| crystal | space group | case | method | remark | result |
|---|---|---|---|---|---|
| Rh | No. 225 | randomly placed As atoms on Rh sites, 12.0 for every 100 atomic sites of the perfect crystal | r2SCAN on PBEsol geometries | - | Fermi-level DOS per atom 1.1 states/(eV atom) |
| TaN | No. 225 | free-standing 0.65 nm diameter [111] nanowire, wire stoichiometry Ta12N12, 24 atoms in the 1D unit cell | RPBE on rescaled r2SCAN geometries | partly reconstructed from the ideal cut; functionals differ widely on its moments | broadened density of states at the Fermi level (E_F in the band gap) 0.0114 states/(eV atom) |
| RuAl | No. 221 | randomly placed Pd atoms on Ru sites, defect-to-lattice-site ratio 11.8:100, corresponding to 24% of the ruthenium positions | r2SCAN on PBEsol geometries | - | Fermi-level DOS per atom 0.46 states/(eV atom) |